GGA-PBEsol gives Zn3CoN in P4/mmm, tetragonal a total magnetic moment per atom of 0.11 μB per atom.